formula	symmetry	case	method	remark	result
cubic Cr-Pt compound Cr3Pt(110)	#223	terminated by a half layer of Cr, with Cr and Pt beneath	DFT-r2SCAN	-	specific surface energy 2.14 J/m²
tetragonal magnesium hafnium nitride MgHfN2	#141	niobium dopant on a hafnium site	DD-RSH-CAM	further charges may be stable	(+1/0) CTL above the VBM 2.00 eV; (+1/0) CTL below the CBM 0.00 eV
monoclinic GeSiS3	#14	sulfur antisite on the germanium site	r2SCAN+rVV10 with HSE06 band edges	further charges may be stable	zero-phonon line for electron capture in charge state -3 1.52 eV; Franck–Condon shift for electron capture at charge -3 0.36 eV; average phonon energy ⟨ħω⟩ for electron trapping at a defect of charge -3 37 meV; HR factor S, lower limit (e⁻ capture, charge state -3) 9.6; classical nonradiative multiphonon (NMP) barrier for electron capture in charge state -3 0.96 eV; free-to-bound emission peak (radiative electron capture, initial q = -3) 1.17 eV
ε-AuSn2	-	Mn in dilute solid solution	DFT-r2SCAN	it replaces Au; with a chemical potential of -0.29 eV for the replaced atom	dissolution energy from the elemental solute 0.43 eV
tetragonal ordered Hf0.8Ti0.2C	#87	carbon vacancy hopping, path: the easiest	r2SCAN on a learned potential's paths	-	migration energy barrier 4.07 eV
Sb1.5Bi0.5MgO6	#136	randomly substituted solid solution	DFT-HSE06	-	computed E_g^SOC 2.28 eV; computed E_g bowing factor 2.17 eV
wurtzite aluminium nitride	#186	complex formed by a silicon dopant on an aluminum site and a sulfur dopant on a nitrogen site	DFT-HSE06	-	binding energy E_b for Fermi level at the valence band maximum (positive means attraction) -0.68 eV; binding energy E_b for Fermi level in the middle of the gap (positive means attraction) -0.68 eV; binding energy E_b for Fermi level at the conduction band minimum (positive means attraction) 1.60 eV; binding energy E_b for neutral pair from neutral constituents (positive means attraction) 1.72 eV
Ba3YB9O18	P63/m	neutral B vacancy, site 6h at 0.5 0.12 0.25, B-rich	DFT-r2SCAN	-	ΔE_f without atomic relaxation 10.93 eV; total magnetic moment change ΔM 1 Bohr magnetons